crystal & case & method & remark & result \\
\hline
reaction Ru(EtCp)2* + O* → Ru(cyclo[C(CHCH3)CHCHCHCH])(EtCp)* + OH* on Ru(0001) precovered with 7.5 O per nm² & 1.59 nm² cell & harmonic transition-state theory on RPBE//rev-vdW-DF2 & may be too fast, as any rise to the separated fragments isn't counted & base-10 logarithm of the per-site forward rate constant in s⁻¹ at 200 °C and unit coverages -7.6; base-10 logarithm of the per-site forward rate constant in s⁻¹ at 300 °C and unit coverages -3.9; base-10 logarithm of the per-site forward rate constant in s⁻¹ at 400 °C and unit coverages -1.4 \\
the reaction MoO2Br2* + SiH3* → MoO2Br* + SiH3Br* on Mo(111) & - & harmonic transition-state theory on rev-vdW-DF2 & this method missed its lab check on barriers; only an estimate, as no saddle converged & base-10 logarithm of the per-site forward rate constant in s⁻¹ at 200 °C and unit coverages -9.1; base-10 logarithm of the per-site forward rate constant in s⁻¹ at 300 °C and unit coverages -5.0; base-10 logarithm of the per-site forward rate constant in s⁻¹ at 400 °C and unit coverages -2.1; log10 of the backward rate constant in site⁻¹ s⁻¹ at 300 °C and unit coverages 7.7 \\
the reaction Rh(acac)3* → Rh(acac)2* + acac* on Rh(111) precovered with 2.5 CH3 per nm² & 1.57 nm² cell, acac: acetylacetonate & harmonic transition-state theory on RPBE//rev-vdW-DF2 & the layer rearranges into a higher form than its reference, and a lower one may exist; the search may have missed a lower arrangement of the layer; DFT didn't follow the whole path; the saddle is mainly another motion than the bond's breaking; may be too fast, as any rise to the separated fragments isn't counted; the reactant is unbound in this method, so this means little & log10(k_1/s⁻¹), forward step, T = 200 °C 2.0; log10(k_1/s⁻¹), forward step, T = 300 °C 4.1; log10(k_1/s⁻¹), forward step, T = 400 °C 5.6 \\